Compound & Space group & Case & Method & Remark & Formation enthalpy [eV] \\
\hline
Nb14WRh & Cmmm & neutral W-on-Nb antisite (site 3 of 6), 32-atom cell, from the pure elements & PBEsol & - & -0.1 \\
CoCrFeO4 & Imma, orthorhombic & neutral Co antisite on the Cr site, 28-atom supercell, elemental reference states & HSE06 & not the ground state; doubtful: it includes the strain energy of another functional's geometry & 3.1 \\